Computed values

Sc5Sb4S (I4/mmm), (001) surface by r2SCAN meta-GGA → adsorption energy of whole NH3 in r2SCAN -0.95 eV
tetragonal FeGa$_4$Al (110) (I4/mcm, no. 140) by r2SCAN meta-GGA → adsorption energy of whole NH3 in r2SCAN -0.71 eV
orthorhombic Mg$_2$MnGa$_3$ (112) (Cmcm, no. 63) by r2SCAN meta-GGA → adsorption energy of whole NH3 in r2SCAN -1.01 eV
orthorhombic Zn$_2$VO$_4$ (110) (Imma, no. 74) by r2SCAN meta-GGA → adsorption energy of whole NH3 in r2SCAN -1.23 eV
tetragonal LiLaCuGe$_2$ (112) (I$\bar{4}$m2, no. 119) by r2SCAN meta-GGA → adsorption energy of whole NH3 in r2SCAN -0.87 eV
orthorhombic ErCoSi (101) (Pnma, no. 62) by r2SCAN meta-GGA → adsorption energy of whole NH3 in r2SCAN -1.01 eV
rhombohedral Tb$_2$SeS (01$\bar{1}$2) (R3m, no. 160) by r2SCAN meta-GGA → adsorption energy of whole NH3 in r2SCAN -1.02 eV
monoclinic Y$_4$ZrN$_5$ (31$\bar{2}$) (C2/m, no. 12) by r2SCAN meta-GGA → adsorption energy of whole NH3 in r2SCAN -0.67 eV